Simulation summary

| crystal | system | functional | remark | segregation energy ΔE_seg from a bulk Cu substitutional site (negative if bound) [eV] |
|---|---|---|---|---|
| P at the Σ13 (320)[001] symmetric tilt grain boundary in fcc Cu | most stable interstitial site, one solute atom per 0.69 nm² | DFT-r2SCAN | this method missed its lab check | -0.55 |